Calculated properties

| Crystal | Symmetry | Case | Theory | Remark | Result |
|---|---|---|---|---|---|
| HfB2 | P6/mmm | Zn migration by the interstitial mechanism | r2SCAN meta-GGA | not checked against measurements | E_int − E_min, with E_int for the true interstitial and E_min for the lowest-energy form, on a host site 3.33 eV |
| gaseous VCp(OH) | - | name: (cyclopentadienyl)(hydroxo)vanadium | G0W0@ωB97X-D3(BJ)//ωB97X-D3(BJ) | not checked against measurements | ionization energy of occupied level 1, counted from the highest, degenerate levels grouped 7.2 eV; ionization energy of occupied level 2, counted from the highest, degenerate levels grouped 7.4 eV; ionization energy of occupied level 3, counted from the highest, degenerate levels grouped 9.1 eV; ionization energy of occupied level 4, counted from the highest, degenerate levels grouped 9.3 eV; ionization energy of occupied level 5, counted from the highest, degenerate levels grouped 11.1 eV; ionization energy of occupied level 6, counted from the highest, degenerate levels grouped 13.3 eV |
| gas-phase protolysis Sc(Me-amd)Cp2 + HCl → ScCp2Cl + HMe-amd | - | HMe-amd: N,N'-dimethylacetamidine, Me-amd: N,N'-dimethylacetamidinate | ωB97M-V//ωB97X-D3(BJ) | this method missed its lab check on activation energies | ΔHTS (298 K, singlet, step 2 of 2, vs. separated reactants) -17.1 kJ/mol |
| Si | - | substitutional Au complexed with an interstitial Cr atom (Au_{Si}–Cr_{i}), in its lowest form at each charge | r2SCAN meta-GGA | the spin is unsure | relaxation volume for q = +1, EF at the VBM 9.4 Å³; defect relaxation volume in charge state +1 at EF = E_CBM 6.6 Å³; formation energy shift per percent of tensile biaxial (001) strain, q = +1, at EF = EV -72 meV/%; rate of change of the formation energy with uniaxial-stress tensile strain along [110], q = +1, Fermi energy at the valence band edge, lowest value over orientations -46 meV/%; maximum strain derivative of the defect formation energy over orientations, uniaxial tension along [110], charge state +1, Fermi level at the VBM -21 meV/% |
| m-HfO2 | - | C at the O position complexed with Sn at the Hf position (CO–SnHf), on the O site with 3 Hf neighbours at a mean 2.08 Å, net spin 0 μB at charge +2 and 1 μB at charge +1, in a metastable form at charge +2 | DD-r²SCAN | a lower electronic state was found; one charge is never the lowest (negative U) | ΔQ (+2/+1) 2.97 amu^½ Å; maximum atomic displacement between charge states +2 and +1 0.22 angstrom |
| Ge(110), with one H on each top Ge atom | - | etch step (*Ge)(*GeH)2GeH + HF(g) + H2O(g) → (*GeH)2GeHF + *GeH + H2O(g) (HF breaking the Ge-Ge back bond, with H2O as the proton's relay), 1.36 nm² cell | HSE06-D3(BJ)//r²SCAN+rVV10 with a ωB97M-V cluster correction | r2SCAN+rVV10 missed its lab check on barriers | barrier height ΔE‡ above the adsorbed pre-reaction complex 1.86 eV; saddle-point energy relative to the separated-reactant asymptote 1.24 eV; ΔE‡_rev (adsorbed products → TS) 1.06 eV; ΔE_overall (maximum of later-state minus earlier-state energy, incl. desorption) 1.86 eV |
| reaction Rh(cyclo[CH2CH2CHCHCH2CHCHCH])(EtCp)* → Rh(EtCp)* + cyclo[CH2CH2CHCHCH2CHCHCH]* on Rh(100) | - | - | RPBE//rev-vdW-DF2 | this method puts whole depositions too far uphill; a bond is so stretched that an adsorbate may be little more than its pieces | ΔE_rxn (species adsorbed separately) -0.96 eV |
| diffusion of the pair of substitutional S and a vacancy on Al sites along the coincidence interface of Al-terminated θ-CuAl2(001) with TiN(001) | - | matched at 1:4 surface cells, rotated by 0°, TiN strained by 0.3% and 0.3% | RPBE | the same calculation in r2SCAN missed its lab check; an idealized interface | segregation energy relative to the same defect in bulk CuAl2 (negative = favourable) -0.65 eV |
| breaking of the Si-N bond in a cluster model of SiCN, SiF3-N(CH3)2, on reaction with F⁻ in the aqueous phase | - | 3 further explicit waters, etchant at 1 mol/L, associative path | ωB97M-V/SMD//B3LYP-D4 | this method missed its lab check; rough, as its top isn't a saddle; ωB97M-V's Si-N barriers are far below those from measured etch rates | gas-phase electronic contribution to ΔG‡ at 25 °C -11.5 kJ/mol; continuum solvation correction ΔΔG_solv to the free-energy barrier at 25 °C -11.2 kJ/mol; ZPE part of the Gibbs barrier (25 °C) 8.9 kJ/mol; thermal enthalpy term in the activation free energy at 25 °C 1.0 kJ/mol; entropic barrier −TΔS‡ at 25 °C 52.5 kJ/mol |
| bare TiO2(110) in the rutile structure | - | ordered monolayer of the alcohol C12H26O (R-OH → RO* + H*, R = dodecyl, H* on a surface anion), 5.23 molecules per nm², 2 per cell | rev-vdW-DF2 | not checked against measurements; sensitive to the slab's thickness; not every molecule is bonded to the surface; protons moved, so the layer isn't quite the equation's product | ΔE_rxn per molecule (vs uncoated surface + gas, negative if favourable) -1.84 eV; reaction energy per unit area relative to the uncoated surface and gas-phase molecules (negative = favorable) -9.6 eV/nm² |
| amorphous In-Zn oxide (In:Zn = 1:2) | - | Zn atom (bonded to 4 O; 3.60 Å from the defect) at interstitial H (charge -1; as H on metal; nearest metals Zn at 1.8 Å, In at 2.0 Å, In at 2.1 Å, Zn at 2.9 Å and Zn at 2.9 Å) | LAK on r²SCAN geometries | such values missed their lab check; a learned potential made the glass; usually not the lowest form at this charge; includes a lasting rearrangement of the glass | ⁶⁷Zn C_Q 28.6 MHz |
| In–N bond cleavage in In(OH)2(H2O)-NHIn(OH)2(H2O) (a cluster model of InN) by OH⁻ in aqueous solution | - | 3 further explicit waters, etchant at 1 mol/L, hydrolysis | ωB97M-V/C-PCM//B3LYP-D4 | this method missed its lab check; the metal has fewer neighbors than in many solids, so may react far more easily than its film; the metal may hold too few waters; ωB97M-V's barriers on metals are below measured ones; forms with a further bridge, which can be much lower, were left out | activation free energy at 25 °C (largest rise from the reactants or any earlier minimum) 57.8 kJ/mol; log10 of the pseudo-first-order Eyring rate constant per bond in s⁻¹ at 25 °C and 1 mol/L etchant 2.7 |
| clean GaN(10-10) | - | surface N atom (bonded to 3 Ga, and to Ti of the adsorbate; 0.1 Å below the adsorbate-free surface's top heavy atom; one of 2 alike) beside intact adsorbed TiCl4, coverage 1.01 per nm² | PBEsol ΔSCF on r²SCAN+rVV10 geometries | its lab check passed, but had no case like this; partly dissociated, with a bond stretched by over 18% | N 1s BE (vs. E_vac of the adsorbate-free surface, one-point calibration to experiment) 402.10 eV; N 1s CLS relative to the substrate component 0.02 eV |
| beta-Ga2O3 | - | C at the O position complexed with an interstitial Li atom (C_{O}–Li_{i}), charge 0, spin 1/2, on the O site with 4 Ga at a mean 2.01 Å, about C1 symmetry, nucleus: Ga with 5 O at 1.89 to 2.14 Å, 1 C at 2.00 Å and 1 Li at 2.27 Å, 2.0 Å from the atom with the most spin | HSE06 hybrid DFT | this charge is never the stable one; the isotropic part lacks core polarization | ⁶⁹Ga isotropic hyperfine coupling -118 MHz; b(⁶⁹Ga) (axial hf term, A∥ = a + 2b) 2.77 MHz |
| MoO2F2 adsorbed on Mo(110) already carrying 14.3 Al adatoms per square nanometre | - | 1.12 nm² cell | RPBE//rev-vdW-DF2 | the same calculation in rev-vdW-DF2 missed its lab check on clean surfaces; an adsorbed state may be short-lived; it may split as it lands | E_ads (negative if bound) -1.82 eV; ΔE_ads relative to the clean surface (positive = weaker adsorption) 0.69 eV |
| SiO2(101) (α-cristobalite, 4.9 single silanols/nm²) | - | band of the umbrella of CH3 bonded to Al (3 modes per cell) at the reacting site after the step O-SiMe3* + [AlMe2(OiPr)]2 → O-Al2Me3(OiPr)2* + SiMe4 (earlier: SiMe3(NMe2) binds at O-H and loses NMe2 as HNMe2), 1.6 nm² cell | r²SCAN+rVV10 | such values missed their lab check in r2SCAN+rVV10; the product may have lower forms | ω_harm (lowest mode of the band) 1187 cm-1; highest harmonic frequency in the band 1219 cm-1; harmonic frequency ω seen with the IR field perpendicular to the surface plane 1208 cm-1; harmonic frequency for in-plane polarization 1199 cm-1 |